Simulation summary

| compound | space group | case | functional | remark | result |
|---|---|---|---|---|---|
| N1 Nb1 O2 Sr1 | #46 | Ge_N center, site fraction 1/6 | PBE0 | doubtful | net spin moment of the cell 0.000 μB; largest spin moment on one atom 0.000 μB |
| NaLa2C3O9F | P-6m2 | N substituting for O (3-fold site), 1 in 27 | r2SCAN meta-GGA | - | net spin moment of the cell 1 μB; largest spin moment on one atom 0.450 μB |
| Ca1 O2 Zn1 | #62 | V_Ca (q = 0) center, 32-atom supercell | DFT (PBEsol) | doubtful: the moment doesn't fit the electron count, so bands are partly filled on this k-mesh | net spin moment of the cell 0.751 μB; largest spin moment on one atom 0.113 μB |
| Be2 Cs1 I5 | #5 | V_Cs (q = 0) center, 32-atom supercell | AM05 | doubtful: the moment doesn't fit the electron count, so bands are partly filled on this k-mesh | net spin moment of the cell 0.862 μB; largest spin moment on one atom 0.070 μB |
| Mo2 Te8 V1 W1 | #187 | Sb_W center, site fraction 1/4 | HSE06 hybrid DFT | doubtful | net spin moment of the cell 5 μB |
| Ba3 O9 Sn1 Ti2 | #164 | V_O (q = 0) center (next to 2 Ti), 30-atom supercell | DFT (PBEsol) | doubtful: the moment doesn't fit the electron count, so bands are partly filled on this k-mesh | net spin moment of the cell 1.131 μB; largest spin moment on one atom 0.231 μB |
| β-strontium monoaluminate | #173 | F_O center (site 2 of 4), site fraction 1/24 | HSE06 hybrid DFT | doubtful | net spin moment of the cell 0.250 μB; largest spin moment on one atom 0.006 μB |
| As1 Cs1 Mg4 P2 | #123 | Si_As center, site fraction 1/4 | DFT (PBEsol) | - | net spin moment of the cell 0.993 μB; largest spin moment on one atom 0.104 μB |
| Ba2TeS4 | P21/m | P substituting for S (site 1 of 3), 1 in 16 | r2SCAN meta-GGA | - | net spin moment of the cell 1 μB; largest spin moment on one atom 0.338 μB |
| MgY2GeO6 | R-3 | neutral Ge vacancy, 40-atom cell | DSH | - | net spin moment of the cell 4 μB |
| Al1 K3 O3 | #12 | Pb_Al center, site fraction 1/4 | DFT-LDA | - | net spin moment of the cell 1 μB; largest spin moment on one atom 0.142 μB |
| Al1 As5 Ga6 Sb2 | #160 | Cd_Al center, site fraction 1/4 | HSE06 hybrid DFT | doubtful | net spin moment of the cell 0.000 μB; largest spin moment on one atom 0.000 μB |
| Au1 O1 Sc1 Se1 | #4 | Se_Au (q = 0) center (2-fold site), 32-atom supercell | DD-RSH-CAM | doubtful | net spin moment of the cell 1 μB |
| Al2 Ga6 N1 P7 | #8 | V_Al (q = 0) center (site 2 of 2), 48-atom supercell | DFT (PBEsol) | doubtful | net spin moment of the cell 0.352 μB; largest spin moment on one atom 0.071 μB |
| C3 N6 Y2 | #12 | Ag_Y center, site fraction 1/6 | DFT (PBEsol) | doubtful | net spin moment of the cell 0.183 μB; largest spin moment on one atom 0.028 μB |
| ordered GaP0.375As0.625 | #8 | V_P (q = 0) center (site 1 of 3), 32-atom supercell | HSE06 hybrid DFT | doubtful | net spin moment of the cell 0.000 μB; largest spin moment on one atom 0.000 μB |
| smirnite (Bi2TeO5) | - | Ga_Te center, site fraction 1/4 | DFT-LDA | - | net spin moment of the cell 0.999 μB; largest spin moment on one atom 0.125 μB |
| β-trigermanium tetranitride | #176 | Ni_Ge center, site fraction 1/18 | SOGGA | - | net spin moment of the cell 3.936 μB; largest spin moment on one atom 1.718 μB |
| S2 Se1 Te1 Zn4 | #82 | Sb_Se center, site fraction 1/5 | r2SCAN meta-GGA | - | net spin moment of the cell 1 μB; largest spin moment on one atom 0.244 μB |
| Cd1 Mg4 O8 Zn3 | #6 | V_Zn (q = 0) center (site 3 of 3), 32-atom supercell | AK13 | - | net spin moment of the cell 2.001 μB; largest spin moment on one atom 0.526 μB |
| Cr1 F5 Rb2 | #123 | S_F center (2-fold site), site fraction 1/20 | r²SCAN+rVV10 | - | net spin moment of the cell 1 μB; largest spin moment on one atom 2.508 μB |
| Al3 N2 P1 | #8 | V_P (q = 0) center (site 2 of 2), 36-atom supercell | r²SCAN+rVV10 | - | net spin moment of the cell 1 μB; largest spin moment on one atom 0.100 μB |
| Ba1 Li2 Mn1 O8 V2 | #147 | v_O (q = 0) center (5-fold site), 42-atom supercell | DFT-LDA | - | net spin moment of the cell 15 μB; largest spin moment on one atom 4.228 μB |
| orthorhombic SiS2 | Ibam | I substituting for S, 1 in 24 | mBEEF | - | net spin moment of the cell 1.002 μB; largest spin moment on one atom 0.144 μB |